First-principles data

1. reconstructed bare m-HfO$_2$ (001), with O swapped for 2 Cl at 5.7 nm⁻², recoil ejection of HfCl4 from the surface, collective outward surface-normal recoil of 6.713 eV on HfCl$_4$ with its co-shared ligands, 2 Hf-O and 3 Cl-Hf substrate bonds, Hf 2.26 Å below the highest atom, 1.06 nm² cell, 0 K, one trajectory: r²SCAN molecular dynamics (remark: may be off, as the trajectory didn't conserve energy well) force pulling the HfCl4 back (at 29.04 fs) 4.98 eV/Å, force pulling the HfCl4 back (at 62.04 fs) 3.49 eV/Å, force pulling the HfCl4 back (at 110.04 fs) 2.39 eV/Å, force pulling the HfCl4 back (at 188.04 fs) 1.17 eV/Å, force pulling the HfCl4 back (at 566.03 fs) -1.05 eV/Å, force pulling the HfCl4 back (at 707.02 fs) -0.31 eV/Å